compound, symmetry, system, functional, remark, result
TaMo8, "I4/mmm, no. 139", -, r2SCAN meta-GGA, -, calculated band gap 0.00 eV
AlBN2, "Pmc21, no. 26", at 6 gigapascals, r2SCAN meta-GGA, without LO-TO splitting, highest zone-center phonon frequency 1035 cm⁻¹
LaZnGa, Ima2, on the lattice of LaZnAl, HISS, -, density of states within about 0.2 eV of the Fermi level 0.306 states/eV per atom
CoSi, Pnma, "+1% uniaxial strain along [010], other dimensions held", r2SCAN meta-GGA, -, mean distance to the nearest neighbour 2.270 Å; shortest distance from Co to its first shell of neighbours 2.270 Å; longest distance from Co to its first shell of neighbours 2.359 Å